DFT results

Calculations on a Zn atom (bonded to 5 O at 1.97 to 2.50 Å) in a-In–Ga–Zn–O with cation ratio In:Ga:Zn = 4:2:3 (sample 6, generated by quenching, no defect introduced) with r2SCAN with semicore states (remark: such values missed their lab check; a learned potential made the glass) yield a quadrupole coupling C_Q of ⁶⁷Zn of 32.9 MHz.
With DFT-HSE06, we obtain for a near-interface V_N in a pseudomorphic Al₀.₂₅Ga₀.₇₅N/GaN(0001) heterostructure (d = 3.5 Å into Al₀.₂₅Ga₀.₇₅N from interface 1, (0001) Ga-face of GaN abutting Al₀.₂₅Ga₀.₇₅N, NN: 1 Al + 3 Ga) (remark: one site in one model; one charge is only metastable; this method missed its lab check) a transition level above valence band of GaN (+1/0) of 3.24 eV, a transition level below conduction band of GaN (+1/0) of -0.03 eV, a transition level above valence band of Al0.25Ga0.75N (+1/0) of 3.42 eV, a transition level below conduction band of Al0.25Ga0.75N (+1/0) of 0.29 eV, a transition level above valence band of GaN (0/-1) of 3.39 eV and a transition level below conduction band of GaN (0/-1) of -0.18 eV.
Calculations on β-Ga₂O₃ (C2/m) with 4.17% Ti occupancy of the Ga sublattice (N_Ti = 1.6×10²¹ cm⁻³) (ordered neutral dopants, site CN = 6 (O neighbors), undoped-host lattice (r2SCAN), site sym. m, w/o SOC) with HSE06 on r2SCAN geometries (remark: this method missed its lab check; other states lie between the host-like edges) yield a theoretical change in the band gap on doping (between the host-like band edges) of 0.139 eV.
Calculations on Na on Al's site in alpha-Al2O3 (R-3c) (charge -2, no free-carrier scattering, averaged over directions) with r2SCAN + T-matrix and Boltzmann transport (remark: this method missed its lab check on dopants that give free carriers; the defect's scattering is probably a little low) yield a lattice thermal conductivity at 300 K (1e17 defects/cm³) of 39.5 W/(m K), a lattice thermal conductivity at 300 K (1e18 defects/cm³) of 39.4 W/(m K), a lattice thermal conductivity at 300 K (1e19 defects/cm³) of 38.8 W/(m K), a lattice thermal conductivity at 300 K (1e20 defects/cm³) of 34.0 W/(m K) and a lattice thermal conductivity at 300 K (1e21 defects/cm³) of 21.2 W/(m K).